DFT results

alpha-ZrSi [Pnma], (010) surface, 5.7 Å film by PET-MAD-S 1.6 (machine-learned potential) => surface energy 1.95 J m⁻²
α-PbO2-type SnO₂(100) [Pbcn], thickness t = 9.6 Å by MACE-MPA-0+D3(BJ) (machine-learned potential) => surface energy 1.95 J m⁻²
fluorite SrF2 [Fm-3m], (110) surface, 6.0 Å film by PBE => surface energy 0.70 J m⁻² [observed: SrF2 (fluorite, Fm-3m): surface energy 0.356 J/m² (controlled cleavage)]
trigonal ScInGaN₃(112̄0) [P3m1], thickness t = 4.8 Å by PET-OMat-S (machine-learned potential) => surface energy 1.85 J m⁻²
tetragonal LiBeAs(100) [P4/nmm], thickness t = 7.5 Å by r²SCAN+D3(BJ) (remark: doubtful: it includes the strain energy of another functional's geometry) => surface energy 0.86 J m⁻²
ZrTiSi2 [Pmn21], (100) surface, 5.6 Å film by PET-OMat-S (machine-learned potential) => surface energy 1.78 J m⁻²
orthorhombic InGaN₂(100) [Pmn2₁], thickness t = 5.1 Å by PBE => surface energy 1.35 J m⁻²
β-Sn(100), thickness t = 11.6 Å by PET-OMat-S (machine-learned potential) => surface energy 0.37 J m⁻² [observed: Sn (I41/amd): mean surface energy 0.68 J/m² (solid at melting point)]
antiferrodistortive SrTiO₃(100), thickness t = 8.2 Å by PET-OMAD-S (machine-learned potential) => surface energy 1.11 J m⁻²
FeSb [P63/mmc], (11-20) surface, 6.0 Å film by PET-OMat-S (machine-learned potential) => surface energy 1.12 J m⁻²
orthorhombic CoCuAl₂(100) [Pmn2₁], thickness t = 8.3 Å by PW91 (remark: doubtful: it includes the strain energy of another functional's geometry) => surface energy 1.21 J m⁻²
cubic ZrOS(001), thickness t = 11.4 Å by SevenNet-0+D3(BJ) (machine-learned potential) => surface energy 1.66 J m⁻²